Simulation summary

r2SCAN run on BaPr2CoS5 (I4/mcm) finished: Pugh ratio (K/G) = 1.80, speed of longitudinal sound waves = 4.80 km/s, transverse speed of sound = 2.71 km/s, mean sound velocity v_m = 3.01 km/s, Debye temperature (Θ_D) = 312 K, minimum lattice thermal conductivity = 0.69 W/m·K
r2SCAN run on Ag1 Mg3 Y3 Zn2 (No. 189) finished: absorption cross section per particle volume (C_abs/V) for a small sphere immersed in water, 400 to 700 nm = 23 μm²/μm³, absorption cross section per particle volume (C_abs/V) for a small sphere immersed in water, 700 to 1350 nm = 5.5 μm²/μm³